Simulation summary

GaInSc6 [No. 200]
functional: DFT-r2SCAN
average volume per atom: 22.1 Å^3/atom

RhRuSrP2 [No. 119]
functional: DFT-r2SCAN
400–700 nm absorption cross section per volume of a sphere in water in the small-particle limit: 17 μm²/μm³
700–1350 nm absorption cross section per volume of a sphere in water in the small-particle limit: 6.3 μm²/μm³